Th2HSe in P4/nmm; r²SCAN; computed E$_{g}$ 0.00 eV